Calculated properties

Si(100)(2×1) with H–Si–Si–H dimers after taking up 3.4 × 10¹⁴ HF/cm², recoil ejection of H from the surface, H knocked outward at 0° to the surface normal, starting 1.92 Å below the highest atom, 1 H-Si bond to the substrate, 1.18 nm² supercell at 0 K by r²SCAN+rVV10 on r²SCAN geometries (remark: the same calculation in r2SCAN missed its lab check on differences between elements' cohesive energies) => unrelaxed removal energy of neutral H (all atoms fixed) 3.52 eV
bare p(2×2) buckled-dimer (100) surface of germanium modified by adding 6.3 chlorine atoms per square nanometer, recoil ejection of GeCl from the surface, entire GeCl fragment knocked perpendicularly away from the surface, initially held by 3 Ge–Ge bonds with its Ge atom 2.03 Å lower than the highest atom, lateral cell area 1.28 nm², 0 K by PBEsol on r²SCAN geometries (remark: the same calculation in r2SCAN missed its lab check on differences between elements' cohesive energies) => neutral GeCl removal energy at frozen geometry 4.69 eV
AlN(0001), with OH on three in four of the top Al atoms and H2O on the rest, recoil ejection of H from the surface, kick along the outward normal to the H atom, which has 1 H-O bond to the surface and is outermost, 1.00 nm² cell at 0 K by r²SCAN+rVV10 on r²SCAN geometries (remark: not checked against measurements) => unrelaxed removal energy of neutral H (all atoms fixed) 5.37 eV
monolayer of MoS2 with S replaced by F at 1.4 per nm², recoil ejection of Mo from the surface, surface-normal outward recoil, Mo with 5 Mo-S / 1 Mo-F bonds to the surface, 1.58 Å below the topmost atom, lateral cell 1.40 nm², 0 K by r²SCAN+rVV10 on r²SCAN geometries (remark: not checked against measurements) => unrelaxed removal energy of neutral Mo (all atoms fixed) 12.03 eV
hydroxylated monoclinic HfO2(001), with 7.6 bridging OH per nm², then modified (added HCl: 0.9 per nm²), recoil ejection of Cl from the surface, momentum imparted along the outward normal to the topmost atom, Cl, held to the surface by 1 Cl-Hf bond, 1.06 nm² surface cell at 0 K by RPBE on r²SCAN geometries (remark: not checked against measurements) => unrelaxed removal energy of neutral Cl (all atoms fixed) 5.17 eV
Si0.5Ge0.5(100)-(2×1), with one H on each dimer atom, then modified (added O: 19.6 per nm²), recoil ejection of OH from the surface, kick along the outward normal to the group OH as a whole, which has 1 O-Si bond to the surface and whose O lies 1.43 Å below the highest atom, 1.22 nm² cell at 0 K by HSE06 on r²SCAN geometries (remark: not checked against measurements) => neutral OH removal energy at frozen geometry 5.82 eV
O/Al(110) at a coverage of 2.2 atoms/nm², recoil ejection of Al from the surface, outward normal recoil of Al (6 Al-Al, 2 Al-O surface bonds, depth 1.29 Å below the top atom), cell area 0.90 nm², 0 K by PBEsol on r²SCAN geometries (remark: the same calculation in r2SCAN missed its lab check on differences between elements' cohesive energies) => unrelaxed removal energy of neutral Al (all atoms fixed) 5.57 eV
fluorinated α-Al2O3(0001) slab, 5.1 F nm⁻² terminal and 5.1 F nm⁻² bridging, recoil ejection of AlF from the surface, kick along the outward normal to the entire AlF group with the ligands it shares with neighbours, 5 Al–O and 2 F–Al surface bonds, Al 3.24 Å beneath the top atom, cell area 1.37 nm², 0 K by RPBE on r²SCAN geometries (remark: not checked against measurements) => neutral AlF removal energy at frozen geometry 11.84 eV
clean TiN(100) after replacing N with 3 F at 1.4 nm⁻², recoil ejection of Ti from the surface, surface-normal outward recoil, Ti with 4 Ti-N / 1 Ti-F bonds to the surface, 2.04 Å below the topmost atom, lateral cell 0.71 nm², 0 K by PBEsol on r²SCAN geometries (remark: not checked against measurements; the free atom's calculated spin isn't the real one's) => unrelaxed removal energy of neutral Ti (all atoms fixed) 9.84 eV
(101) surface of α-cristobalite SiO2 bearing 4.9 single silanols per nm², with 3.7 HCl per nm² added, recoil ejection of H from the surface, kick along the outward normal to the H atom and not to its ligands, which has 1 H-Cl bond to the surface or its ligands and lies 0.40 Å below the highest atom, 1.63 nm² cell at 0 K by RPBE on r²SCAN geometries (remark: not checked against measurements) => unrelaxed removal energy of neutral H (all atoms fixed) 4.14 eV
initially bare Mo(100), then modified (added Cl: 1.3 per nm²), recoil ejection of Cl from the surface, kick along the outward normal to the Cl atom, which has 2 Cl-Mo bonds to the surface and is outermost, 0.79 nm² cell at 0 K by PBEsol on r²SCAN geometries (remark: the same calculation in r2SCAN missed its lab check on differences between elements' cohesive energies) => unrelaxed removal energy of neutral Cl (all atoms fixed) 4.84 eV
GaAs (110) bearing one OH on every topmost Ga atom and one H on every topmost As atom, recoil ejection of Ga(OH) from the surface, center-of-mass impulse on Ga(OH) along the outward normal, with its Ga atom 1.94 Å below the highest atom and 3 Ga-As bonds to the substrate, cell area 1.35 nm², T = 0 K by r²SCAN+rVV10 on r²SCAN geometries (remark: not checked against measurements) => neutral Ga(OH) removal energy at frozen geometry 4.53 eV
H/W(110) at a coverage of 10.6 atoms/nm², recoil ejection of H from the surface, outward normal impulse on an outermost hydrogen atom bound to the surface via 3 tungsten neighbors, 0.85 nm² simulation cell at 0 K by PBEsol on r²SCAN geometries (remark: the same calculation in r2SCAN missed its lab check on differences between elements' cohesive energies) => unrelaxed removal energy of neutral H (all atoms fixed) 3.33 eV
F/Cu(111) at a coverage of 9.1 atoms/nm², recoil ejection of Cu from the surface, outward normal recoil of Cu (9 Cu-Cu, 2 Cu-F surface bonds, depth 1.33 Å below the top atom), cell area 0.66 nm², 0 K by RPBE on r²SCAN geometries (remark: the same calculation in r2SCAN missed its lab check on differences between elements' cohesive energies) => unrelaxed removal energy of neutral Cu (all atoms fixed) 3.21 eV
initially bare cubic TaN(100), then modified (added O: 1.3 per nm²), recoil ejection of O from the surface, momentum imparted along the outward normal to the topmost atom, O, held to the surface by 1 O-Ta bond, 0.77 nm² surface cell at 0 K by r²SCAN+rVV10 on r²SCAN geometries (remark: not checked against measurements) => unrelaxed removal energy of neutral O (all atoms fixed) 8.82 eV
adsorbate-free Pd(100), recoil ejection of Pd from the surface, outward normal recoil of the highest atom, an Pd with 8 Pd-Pd surface bonds, cell area 1.21 nm², 0 K by r²SCAN+rVV10 on r²SCAN geometries (remark: the same calculation in r2SCAN missed its lab check on differences between elements' cohesive energies; r2SCAN probably overstates the slab's magnetism) => unrelaxed removal energy of neutral Pd (all atoms fixed) 5.25 eV